Formula; Space group; Case; Method; Result
AgZn₂AlSe₄; I4̄2m; -; r2SCAN+rVV10; V/N 23 Å^3/atom
CaLaPtGe; Amm2; (111) surface; r²SCAN; surface energy 0.8 J/m²